1. F₆InSb in C2/m: DFT-r2SCAN calculated bandgap 3.43 eV
2. Al₃InNP₃ in P3m1: TASK calculated bandgap 0.71 eV